Simulation summary

- gaseous ReO3F, name: fluorotrioxorhenium: binary-encounter-Bethe (BEB) theory on G0W0 levels//ωB97X-D3(BJ) (remark: not checked against measurements) total electron-impact ionization cross section at 15 eV 0.357 Å², total electron-impact ionization cross section at 20 eV 2.00 Å², total electron-impact ionization cross section at 30 eV 4.93 Å², total electron-impact ionization cross section at 50 eV 7.96 Å², total electron-impact ionization cross section at 70 eV 9.11 Å², total electron-impact ionization cross section at 100 eV 9.54 Å²
- HfO2 in No. 29, Al_i: r2SCAN with HSE06 band edges (remark: a lower state may be missing; a charge may not be stable; the host's gap may be too narrow; the carriers probably lie mostly on the host's atoms) (1-/2-) double acceptor level above the valence band 5.37 eV, (1-/2-) double acceptor level below the conduction band 0.71 eV, (2-/3-) triple acceptor level above the valence band 5.43 eV, (2-/3-) triple acceptor level below the conduction band 0.65 eV
- otherwise clean InAs(001)-β2(2×4), reaction C2H5* → H* + C2H4(g) (β-hydride elimination; the group's β H atom goes to a surface As atom that is bonded to its site) at a threefold atom at the trench's edge and the dimer atom that it bears (In-C2H5 and bare As), 2.96 nm² cell: r2SCAN+rVV10 zero-point correction to the activation barrier, from the start of the path -0.18 eV, zero-point correction to ΔE_rxn, to the separated products -0.16 eV
- amorphous Ga2O3, O atom (of a hydroxyl; neighbours Ga at 1.85 Å (which has 5 O), Ga at 2.01 Å (6 O); H at 1.003 Å; 1.0 Å from the defect) at interstitial H (charge -1; as a hydroxyl; nearest metals Ga at 2.4 Å, Ga at 2.5 Å, Ga at 2.7 Å, Ga at 3.3 Å and Ga at 3.3 Å): r2SCAN ΔSCF (remark: a learned potential made the glass; metals trap two of the electrons; includes a lasting rearrangement of the glass; without the cell's charged background, about 0.2 eV higher per unit of positive charge) EB(O 1s) − ⟨EB(O 1s, defect-free film)⟩ 0.40 eV
- α-quartz SiO2, Sn_Si-Li_i pair, charge 0, spin 1/2, about C1 symmetry, nucleus: O with 1 Si at 1.60 Å, 1 Li at 1.86 Å and 1 Sn at 2.07 Å, 2.07 Å from the atom with the most spin: DD-PBE0 on HSE06 geometries isotropic hyperfine parameter a for ¹⁷O -8.45 MHz, uniaxial hyperfine constant b of the oxygen-17 nucleus (A∥ = a + 2b) -1.15 MHz, CQ(¹⁷O) -4.77 MHz, ∫(ρ↑ − ρ↓) dV over the atom's Voronoi cell 0.004 electrons
- isolated slab with 12 metal-atom layers built from bulk ferroelectric Pca21 ZrO2 in the (011) orientation, polar axis ∥ c, adsorbate-free: r2SCAN+rVV10 (remark: not checked against measurements; it may have no barrier to the lower form; only metastable) CN_eff (cation layer 1 from the polarization's positive face) 4.7, CN_eff (cation layer 2 from the polarization's positive face) 5.9, CN_eff (cation layer 3 from the polarization's positive face) 6.7, CN_eff (cation layer 4 from the polarization's positive face) 6.8, CN_eff (cation layer 5 from the polarization's positive face) 6.5, CN_eff (cation layer 6 from the polarization's positive face) 6.4
- dissociation of adsorbed CH2C(CH)CH2 into CH2C(C)CH2* and H* on Al-terminated NiAl(100): rev-vdW-DF2 (remark: this method missed its lab check; an H atom lies under the surface at this top, so a lower path may exist; a much lower path may exist) Ea from the adsorbed reactant 1.78 eV
- pristine Pt(111), ordered monolayer of the phosphonic acid C6H7O3P (R-PO(OH)2 → RPO3H* + ½ H2, R = phenyl), 4.28 molecules per square nanometre, with 2 in the computational cell: r2SCAN+rVV10 on rev-vdW-DF2 geometries (remark: this kind of calculation missed its lab check; such changes were mostly too negative) work function shift relative to the uncoated surface -2.17 eV